When the gas-phase ion-pair formation e⁻ + Ga(CH2Ph)Cl2 → Ga(CH2Ph)Cl⁺ + Cl⁻ + e⁻ is calculated with r2SCAN-D4//ωB97X-D3(BJ) (remark: not checked against measurements), the thermochemical threshold energy at 0 K is 7.50 eV.
When ZrO₂:Cd (Pca2₁, 6.25% cation-site substitution, 3.12% of O sites vacant for charge balance) (cell relaxed to zero stress, single Zr₃₀Cd₂O₆₂ SQS, lowest-energy polarization inversion path found with no imposed uniformity, 32 f.u.) is calculated with LDA (remark: not checked against measurements), the switching barrier is 28.7 meV per formula unit.
When the reaction TiCpCl3(g) + 21/4 SiH3Cl(g) → TiSi2(s) + CpH(g) + 7/4 SiHCl3(g) + 3/2 SiCl2(g) + 13/2 H2(g) is calculated with r2SCAN+rVV10//rev-vdW-DF2 (remark: this method missed its lab check, putting depositions too far uphill), the electronic reaction energy is 3.00 eV, the reaction free energy with each gas at 1 bar (200 °C) is 0.40 eV, the reaction free energy with each gas at 1 bar (300 °C) is -0.09 eV and the reaction free energy with each gas at 1 bar (400 °C) is -0.58 eV.
When the bond-breaking step MoBr₄* → MoBr₃* + Br* on bromine-precovered molybdenum (110), 5.3 Br nm⁻² (lateral cell area: 1.12 nm²) is calculated with harmonic transition-state theory on optB88-vdW//rev-vdW-DF2 (remark: the same calculation in rev-vdW-DF2 missed its lab check on clean surfaces' barriers; it may split as it lands; the barrier may be too high, as the path starts above the reactants' lowest state; no saddle, and the path may rise further), the log10 of the forward rate constant in s⁻¹ (200 °C) is 7.3, the log10 of the forward rate constant in s⁻¹ (300 °C) is 8.3 and the log10 of the forward rate constant in s⁻¹ (400 °C) is 8.9.
When the aqueous ligand substitution [AsO₂(OH)₂]⁻ + H₂O₂ → [AsO₂(HO₂)(OH)]⁻ + H₂O (ligand, in any protonation state: peroxide) is calculated with ωB97M-V/SMD//B3LYP-D4 with no outer waters (remark: not checked against measurements, and ωB97M-V/SMD's mean absolute error on binding constants is 8.1 log units), the log10 of the equilibrium constant at 25 °C is -2.1 and the standard Gibbs energy of reaction at 25 °C is 11.9 kJ/mol.
When a single C_Ru defect on a site 3.9 Å under the stepped (10-15) surface of Ru (C does not stay on-site when relaxed) is calculated with rev-vdW-DF2 (remark: this method missed its lab check on pure metals), the substitution energy (C taken from gaseous CH4 minus 2 H2, Ru returned to solid Ru) is 4.28 eV.
We ran PBE0-D3(BJ)//ωB97X-D3(BJ) on the gas-phase ion-pair formation e⁻ + c-C3F6O → C3F5O⁺ (SMILES FC(F)(F)[C]1OC1(F)F) (rearranged) + F⁻ + e⁻ (parent molecule: hexafluoropropylene oxide) (remark: not checked against measurements) and found that its thermochemical threshold energy at 0 K is 10.26 eV.
We ran r2SCAN on HSE06 geometries on a Sc substitutional in diamond cubic elemental silicon (Fd-3m) (charge 0, spin 1/2, about Cs symmetry, nucleus: Si with 3 Si at 2.32 Å and 1 Sc at 2.67 Å, with the most spin) (remark: sensitive to the k-mesh; rough, as it's sensitive to the k-mesh; the isotropic part lacks core polarization) and found that its isotropic ²⁹Si hyperfine coupling a is -87.1 MHz and its axial ²⁹Si hyperfine coupling b (A∥ = a + 2b) is -42.8 MHz.
We ran RPBE + transition-state theory with r2SCAN vibrations on Rh₂Si (Pnma) (Rh-rich by 0.2 at.%) (remark: the same calculation in r2SCAN missed its lab check on diffusion in compounds; a lower path may exist) and found that its Arrhenius activation energy at 300 °C of the net-transport (not tracer) diffusivity of whole formula units (along a) is 3.09 eV, its log10 of the net-transport (not tracer) diffusivity of whole formula units in cm²/s at 100 °C (along a) is -42.2, its log10 of the net-transport (not tracer) diffusivity of whole formula units in cm²/s at 300 °C (along a) is -27.7 and its log10 of the net-transport (not tracer) diffusivity of whole formula units in cm²/s at 400 °C (along a) is -23.7.
When Mo(CO)6 adsorbed on a full inhibitor layer of butyltrihydroxysilane (bound by Si(nBu)(OH)3 + NH2* → SiC4H11O3* + NH3; 3.4 per nm²), less one molecule per cell, on amorphous Si₃N₄ with surface densities of 4.3 NH₂ and 4.3 NH per nm² (slab cell with a surface area of 1.16 nm²) is calculated with r2SCAN+rVV10 (remark: not checked against measurements; one patch of a glass that a learned potential made; the reference layer relaxed to a lower form; the slab has a lower form), the molecular adsorption energy (negative if bound) is -0.82 eV.
When gaseous InMe2Ph (name: dimethyl(phenyl)indium) is calculated with ωB97X-D3(BJ), the Hirshfeld charge on the In atom is 0.59 e, the Hirshfeld charge on each methyl ligand is -0.19 e and the Hirshfeld charge on the phenyl ligand is -0.21 e.
When a Ga atom (bonded to 4 O; 2.81 Å from the defect) at an O vacancy holding one H (charge -1; as H on metal; the missing O was bonded to 2 Ga and 1 Zn; nearest metals In at 2.0 Å, In at 2.1 Å, In at 2.4 Å, Ga at 2.8 Å and Ga at 3.5 Å) in amorphous InGaZnO4 is calculated with HSE06 on r2SCAN geometries (remark: such values missed their lab check; a learned potential made the glass; it may ionize in a larger cell; metals trap two of the electrons, and in HSE06 such forms are almost never as stable as charge +1), the quadrupole coupling C_Q of ⁷¹Ga is 24.4 MHz.